Calculated properties

We ran r²SCAN+rVV10 on Sn2SiS4 [P21/c] and found that its pressure dependence of the mean index of refraction d⟨n⟩/dP is 151.27 10⁻³ per GPa, its highest photoelastic stress coefficient is 51.9 per TPa, its maximum M2 (longitudinal acoustic mode) is 492.58 10⁻¹⁵ s³/kg and its largest Brillouin scattering figure of merit n⁷p²/ρv is 9751.6 10⁻⁹ m² s/kg.